Calculated properties

TaZr4Zn3 (P4/mmm, no. 123) by LDA (remark: doubtful: it includes the strain energy of another functional's geometry) → enthalpy of formation -0.2 eV atom⁻¹
Ta3MoN4 (P-6m2, no. 187) by PET-OMAD-S (machine-learned potential) → enthalpy of formation -1.2 eV atom⁻¹